compound  space group  system  method  remark  result
Zr8CO3  C2/m  neutral Zr vacancy (site 2 of 3), 36-atom cell  HSE06  -  average DOS within approximately ±0.4 eV of the Fermi level 0.416 states/eV per atom
RhAl2  P-62m  palladium atom occupying a rhodium lattice site (PdRh) (site 1 of 2), doped with 5.56% palladium  r2SCAN+SOC  -  average DOS within approximately ±0.4 eV of the Fermi level 0.280 states/eV per atom
RuO2  P42/mnm  Zr substituting for Ru, 12.5% Zr  PBEsol  -  average DOS within approximately ±0.4 eV of the Fermi level 0.639 states/eV per atom
RuTlOCl4  -  nanosheet  PBEsol  -  average DOS within approximately ±0.4 eV of the Fermi level 0.435 states/eV per atom
Y8GaSb3Te4  R-3m  tin atom occupying an antimony lattice site (SnSb), 1 in every 6 substituted  r2SCAN  -  average DOS within approximately ±0.4 eV of the Fermi level 0.270 states/eV per atom
Ti4N3  Cmmm  -  BEEF-vdW  -  average DOS within approximately ±0.4 eV of the Fermi level 0.508 states/eV per atom
Au2Cu  P-62m  neutral Cu vacancy (site 2 of 2), 27-atom cell  r2SCAN  -  average DOS within approximately ±0.4 eV of the Fermi level 0.297 states/eV per atom
CaAg6Al6  C2/m  neutral silver vacancy (VAg) (site 2 of 3), periodic cell with 26 atoms  HSE06  -  average DOS within approximately ±0.4 eV of the Fermi level 0.249 states/eV per atom
CoAl7  P2/m  germanium atom occupying an aluminum lattice site (GeAl) (site 2 of 5), doped with 3.57% germanium  WC  -  average DOS within approximately ±0.4 eV of the Fermi level 0.453 states/eV per atom
Ta2PdS6  C2/m  carbon atom occupying a sulfur lattice site (CS) (site 3 of 3), 1 in every 18 substituted  HSE06+D3(BJ)  -  average DOS within approximately ±0.4 eV of the Fermi level 0.165 states/eV per atom
Mg3Y3Cu2Ga  P-62m  -  r2SCAN+D3(BJ)-ATM  -  average DOS within approximately ±0.4 eV of the Fermi level 0.672 states/eV per atom
RuAgO4  C2/c  -  TM  -  average DOS within approximately ±0.4 eV of the Fermi level 0.499 states/eV per atom
D03 Fe3Al  -  tantalum atom occupying an iron lattice site (TaFe) (next to 8 Fe), 1 in every 24 substituted  r2SCAN+rVV10  -  average DOS within approximately ±0.4 eV of the Fermi level 0.788 states/eV per atom; spin polarization P close to the Fermi level -54.12 %; total spin magnetic moment of the cell 54.18 μB; maximum site-projected spin moment 2.712 μB
Sn3Si8C3  Cm  Ga substituting for Sn (site 2 of 3), 1 in 9  PBEsol  doubtful: the cells may differ in a second way, such as a distortion that only some of them made, so their differences needn't come from the stated change  average DOS within approximately ±0.4 eV of the Fermi level 0.203 states/eV per atom
In3BiSSeTe4  Cm  -  r2SCAN+D3(BJ)  -  average DOS within approximately ±0.4 eV of the Fermi level 0.274 states/eV per atom; energy relative to the composition-weighted average of In4SSeTe4 and Bi4SSeTe4 in their Cm forms 0.029 meV atom⁻¹
La2CoSiGe  Cm  -  PBEsol  -  average DOS within approximately ±0.4 eV of the Fermi level 0.835 states/eV per atom; energy relative to the composition-weighted average of La2CoGe2 and La2CoSi2 in their C2/m forms 1.112 meV atom⁻¹
TiTa6W  Pm-3  hafnium atom occupying a titanium lattice site (HfTi), 1 in every 4 substituted  HSE06  -  average DOS within approximately ±0.4 eV of the Fermi level 0.633 states/eV per atom
SrCuSi2  P2_1/m  -  GAM  -  average DOS within approximately ±0.4 eV of the Fermi level 0.351 states/eV per atom
GeSi5C6  Cm  aluminum atom occupying a silicon lattice site (AlSi) (site 4 of 5), doped with 6.67% aluminum  GFN1-xTB (tight binding)  -  average DOS within approximately ±0.4 eV of the Fermi level 0.080 states/eV per atom
La6CoZn2  P-62m  cadmium atom occupying a zinc lattice site (CdZn), 1 in every 6 substituted  HSEsol  -  average DOS within approximately ±0.4 eV of the Fermi level 0.902 states/eV per atom
MoNi7  P-6m2  neutral nickel vacancy (VNi) (site 1 of 3), periodic cell with 24 atoms  PBEsol  -  average DOS within approximately ±0.4 eV of the Fermi level 1.381 states/eV per atom
Ta4Pt5Zn  P4/mmm  palladium atom occupying a platinum lattice site (PdPt) (site 1 of 3), doped with 20% palladium  HSE06  -  average DOS within approximately ±0.4 eV of the Fermi level 0.391 states/eV per atom
Ta6AlGe  Pm-3  -  r2SCAN  -  average DOS within approximately ±0.4 eV of the Fermi level 1.006 states/eV per atom
BaPtAl6  P4/mmm  neutral antisite platinum on the aluminum sublattice (PtAl) (5-fold site), periodic cell with 32 atoms  r2SCAN  -  average DOS within approximately ±0.4 eV of the Fermi level 0.334 states/eV per atom